Calculated properties

Q: What does DFT-r2SCAN give for In4Al3P2Sb5 in R3m (remark: without LO-TO splitting)?
A: The maximum zone-center phonon frequency (no LO-TO splitting) is 416 cm-1.

Q: What does DFT-HSE06 give for monoclinic Ba2H2Br3Cl in Pm (remark: doubtful: it includes the strain energy of another functional's geometry)?
A: The ΔE_mix vs. P2/m BaHBr2 and P2/m BaHCl2 is 6.711 meV atom⁻¹.

Q: What does DFT-PBEsol give for trigonal SrRuNiO6 in P312?
A: The vt (polycrystal) is 2.469 km s⁻¹ and the θD from the mean sound velocity is 354.2 K.

Task: estimate the DFT-PBEsol result for Ag2B2SeTe3 in C2 (-1.5% biaxial strain in the (001) plane).
Answer: E(ε) − E(0) 3.217 meV atom⁻¹ and average in-plane stress (tensile positive) -1.593 GPa

Task: estimate the r2SCAN+D3(BJ) result for tetragonal NaLi2BrI2 in I4/mmm (at 2 GPa).
Answer: V/N 24.3 Å³ per atom

Q: What does PET-MAD-S 1.6 (machine-learned potential) give for hexagonal KYPo2 in P63/mmc?
A: The V/N is 37.6 Å³ per atom.

Task: estimate the DFT-r2SCAN result for V3C2N in Immm (+1% biaxial strain in the (001) plane).
Answer: density of electronic states g(E) within roughly 0.2 eV on either side of the Fermi level 0.626 states/eV per atom, E(ε) − E(0) 3.591 meV atom⁻¹ and average in-plane stress (tensile positive) 6.517 GPa

Task: estimate the DFT-r2SCAN result for cubic IrAsSe in P213.
Answer: highest Γ-point phonon frequency of the simulation cell 279.2 cm-1

Task: estimate the rev-vdW-DF2 result for TaNbN in P4/nmm (remark: without LO-TO splitting).
Answer: maximum zone-center phonon frequency (no LO-TO splitting) 580 cm-1

Q: What does DFT-PBEsol give for SrCaZnTeO6 in Cm (remark: doubtful)?
A: The reciprocal of the direction-averaged inverse hole effective mass is 1.299 m_0.

Q: What does DFT-PBEsol give for monoclinic Mg2BeS3 in Cc (+1.5% shear strain between [010] and [001])?
A: The calculated bandgap is 3.19 eV.

Task: estimate the DFT-PBEsol result for FrGaO2 in I-42d (remark: without LO-TO splitting).
Answer: maximum zone-center phonon frequency (no LO-TO splitting) 784 cm-1